C3 Ti1 Zr2 (Immm, No. 71) by PBE+rVV10L -> computed band gap 0.0 eV
ordered Ta0.5Nb0.5C (P-6m2, No. 187) by PET-MAD-S 1.6 (machine-learned potential) -> volume 13 Å³ per atom
Au1 Cl3 Cu2 (P-3m1, No. 164) by PBE -> energy of formation -0.1 eV per atom
Cs2IBr (Fm-3m), +1.6% biaxial strain in the (001) plane by PBEsol -> static permittivity 10